Simulation summary

* hydroxylated hexagonal La₂O₃(0001) (10.0 OH/nm²), O atom (in C6H17N2OZr; bonded to H and Zr, and to La of the surface; accepting an H bond from O) of the adsorbed product of the step O-Zr(NEtMe)3* + H2O → O-Zr(NEtMe)2(OH)* + HNEtMe (earlier: Zr(NEtMe)4 binds at O-H and loses NEtMe as HNEtMe), coverage = 0.83/nm2: r2SCAN ΔSCF on r2SCAN+rVV10 geometries (remark: not checked against measurements; one of several forms of this termination; the surface is metastable, as it has a lower form; the product may have lower forms; a little less sure, as it converged slowly) O 1s CLS relative to O coordinated to 2 H in an isolated H₂O molecule -4.85 eV, final-state contribution to the O 1s core-level shift relative to O bonded to 2 H in gas-phase H₂O -3.30 eV
* gas-phase ion-pair formation e⁻ + SiEt3Cl → SiEt2Cl⁻ + C2H5⁺ + e⁻: CCSD(T)//ωB97X-D3(BJ) (remark: not checked against measurements) thermodynamic threshold (T = 0 K) 10.26 eV
* BiSbTe3 (P2/m), Y on Bi's site, an ordered alloy: r2SCAN+rVV10 QTAIM charge of the Y atom with the defect in the 0 charge state 1.83 e
* amorphous Ga-Zn oxide (Ga:Zn = 1:5), O atom (bonded to 2 Ga and 1 Zn; 2.91 Å from the defect) at interstitial H (charge -1; as H on metal; nearest metals Zn at 1.6 Å, Zn at 1.7 Å, Zn at 2.8 Å, Zn at 3.1 Å and Zn at 3.2 Å): HSE06 on r2SCAN geometries (remark: such values missed their lab check; a learned potential made the glass; usually not the lowest form at this charge; includes a lasting rearrangement of the glass) ¹⁷O quadrupole coupling constant (C_Q) 5.13 MHz
* cubic AlOs (Pm3̄m, #221), unsupported 0.42-nm-thick nanosheet with (110) faces, made, 2-layer slab at 300 K, current in the [001] direction: RPBE on rescaled r2SCAN geometries (remark: not checked against measurements) ballistic electrical conductance per unit transverse length 8.22 G₀/nm, conductance per unit cross-section in the ballistic limit 1.49 ×10¹⁵ S/m², ballistic conductance per unit area normalised by its bulk value 1.21, (σ/τ)/(σ/τ)_bulk at equal constant τ 0.936
* cassiterite (SnO₂), complex formed by an Al atom occupying a Sn lattice site and a Ta atom occupying a Sn lattice site, ground-state structure at each charge state q: r2SCAN (remark: not checked against measurements) lowest eigenvalue of the elastic dipole tensor in charge state 0 (positive for lattice expansion) -18.6 eV, intermediate eigenvalue of the elastic dipole tensor in charge state 0 (positive for lattice expansion) -13.7 eV, largest principal value of the elastic dipole tensor in charge state 0 (positive for lattice expansion) -9.7 eV
* the gas-phase oxidative addition RuH2(PF3)3 + SiH2Cl2 → RuH2(SiH2Cl)Cl(PF3)3: transition-state theory with Eckart tunneling on PBE0-D3(BJ)//ωB97X-D3(BJ) (remark: the same calculation in ωB97M-V missed its lab check on rates; overstated, as the saddle lies below the reactants; may be far slower at low pressure) log₁₀ of the rate coefficient in cm³ molecule⁻¹ s⁻¹ at 100 °C in the high-pressure limit -12.2, log₁₀ of the rate coefficient in cm³ molecule⁻¹ s⁻¹ at 200 °C in the high-pressure limit -13.1, log₁₀ of the rate coefficient in cm³ molecule⁻¹ s⁻¹ at 300 °C in the high-pressure limit -13.7, log₁₀ of the rate coefficient in cm³ molecule⁻¹ s⁻¹ at 400 °C in the high-pressure limit -14.0
* amorphous indium zinc oxide with an atomic In:Zn ratio of 1:2, O atom (neighbours Zn at 1.89 Å (which has 4 O), Zn at 1.90 Å (4 O), In at 2.19 Å (5 O); 3.12 Å from the defect) at an O vacancy (charge 0; the missing O was bonded to 2 In and 2 Zn; nearest metals Zn at 1.5 Å, Zn at 1.6 Å, In at 2.3 Å, In at 2.6 Å and Zn at 2.9 Å): HSE06 ΔSCF on r2SCAN geometries (remark: not checked against measurements; a learned potential made the glass) O 1s chemical shift in binding energy, referenced to the average of all O sites in the defect-free film -0.04 eV
* aqueous reaction Ti(OH)₃-NHTi(OH)₃ + Cl⁻ (Ti–N cleavage, cluster model of an oxidized Ti nitride surface), extra explicit waters: 3, etchant: 1 M, path: new group binds to the metal first: PBE0-D3(BJ)/SMD//B3LYP-D4 (remark: this method missed its lab check; includes the metal's uptake of water; the metal may hold too few waters; forms with a further bridge, which can be much lower, were left out) ΔG of the reactant complex vs. separated reactants (25 °C) -10.0 kJ mol⁻¹, Gibbs free energy of the first transition state (Ti-Cl bond formation) relative to the separated reactants at 25 °C -2.5 kJ mol⁻¹, ΔG of the intermediate vs. separated reactants (bond intact, new ligand other than H2O on the metal, 25 °C) -18.0 kJ mol⁻¹, Gibbs energy at 25 °C of the second transition state, where the titanium–nitrogen bond breaks, referenced to infinitely separated reactants 10.8 kJ mol⁻¹, Gibbs energy ΔG of the post-reactive complex relative to the reactants at infinite separation (25 °C) -59.8 kJ mol⁻¹
* Si (Fd3̄m, #227), ordered alloy with N substituting for 1 of 16 Si atoms, neutral Si₁₅N supercell, space group R3m, (111)[112̄] shear, all other stress components relaxed: HSE06 on r2SCAN geometries (remark: not checked against measurements; the structure may change to another form before the highest stress; the cell distorts with no load, and only one orientation of that was followed; earlier instabilities weren't tested) τ_ideal (est. at r2SCAN γ_peak) 5.89 GPa
* amorphous mixed oxide of indium, gallium and zinc in the atomic proportions 2:3:1, O atom (bonded to 2 In and 2 Ga; to 3 In and 1 Ga without the defect; 2.98 Å from the defect) at an O vacancy with one H 2.9 Å away (charge -1; as H on metal; the missing O was bonded to 2 In and 2 Ga; the metals nearest to the vacant site are Zn at 0.9 Å, In at 2.2 Å, In at 2.4 Å, Ga at 2.6 Å and Zn at 3.4 Å): HSE06 on r2SCAN geometries (remark: such values missed their lab check; a learned potential made the glass; metals trap two of the electrons, and in HSE06 such forms are almost never as stable as charge +1) ¹⁷O quadrupole coupling constant (C_Q) 2.82 MHz
* hydroxylated α-Al₂O₃(0001) surface with 15.3 bridging OH groups per nm², O atom (in CH3AlClO3; bonded to 2 O) of the adsorbed product of the step O-AlMeCl* + O3 → O-AlCl(CH2-OOOH)* (earlier: AlMe2Cl monomer binds at O-H and loses Me as CH4), coverage = 0.73/nm2: HSE06 ΔSCF on r2SCAN+rVV10 geometries (remark: not checked against measurements; the product may have lower forms; less sure, as electrons probably drifted into a level that the hole pulls down) O 1s BE shift relative to gas-phase O₃, O bonded to 2 O -8.44 eV
* adlayer of dmap on Al/Cu-terminated η2-CuAl(001) (axes b < c < a), 1.48 nm² cell, dmap: 1-dimethylamino-2-propoxide: rev-vdW-DF2 (remark: lies above a mixture of thinner and denser layers in rev-vdW-DF2) work function Φ at 3.4 nm⁻² 3.00 eV, average net Bader charge on each adsorbate at 3.4 nm^-2 -0.91 e
* orthorhombic ordered Mg₀.₅Zn₀.₅O (Pmc2₁, #26), K atom occupying a Mg lattice site, ordered alloy, elemental reference states for all atomic chemical potentials: rev-vdW-DF2 with HSE06 band edges (remark: not converged with the cell's size; not checked against measurements) formation energy (EF = Eg/2) 4.96 eV, stable charge state q at midgap EF -1 e
* fluorine loss from adsorbed SiF₃CH₃ (SiF₃CH₃* → SiF₂CH₃* + F*) on the Ni/Si-terminated NiSi(010) slab with bulk axes b < a < c: optB88-vdW//rev-vdW-DF2 (remark: the same calculation in rev-vdW-DF2 missed its lab check) Ea from the adsorbed reactant 0.82 eV, transition-state energy referenced to the vapor-phase reactant 0.46 eV
* monocation [Zn(C₆H₈N₃O₂)(H₂O)₃]⁺ in water solution, octahedral, singlet, ligand bound by 1 amine N, 1 carboxyl O and 1 ring N, protonated at ring N; ligand, in any protonation state: L-histidinate: B3LYP-D4/C-PCM with no outer waters O–H bond length for the most positively charged H 0.971 angstrom, zero-point vibrational energy 589.1 kJ mol⁻¹, CN_Zn 6